crystal & symmetry & case & functional & result \\
\hline
orthorhombic ordered GaP$_{0.5}$Sb$_{0.5}$ & Pmn2$_{1}$ & (100) facet, 4.1 Å film & SevenNet-l3i5 (machine-learned potential) & surface energy σ 0.38 J m-2 \\
dhcp Cu & - & neutral copper vacancy (Vac$_{Cu}$) (site 1 of 2), 36-atom cell & rSCAN & density of states within about 0.4 eV of the Fermi energy 0.275 states/eV per atom \\